| Crystal | Symmetry | Case | Theory | Result |
|---|---|---|---|---|
| GaAl2N3 | Cmc21 | (001)-plane biaxial strain: -2.4% | DFT (PBEsol) | a 3.062 Å; cell parameter along the b axis 15.89 Å; lattice parameter c 5.125 Å; mass density 4.416 g/cm3; average nearest-neighbor distance ⟨dNN⟩ 1.872 Å; minimum first-shell coordination distance d_min of Ga 1.913 Å |
| KNiGaF6 | Imma | - | PBE+U | a 7.189 Å; cell parameter along the b axis 7.374 Å; lattice parameter c 10.30 Å |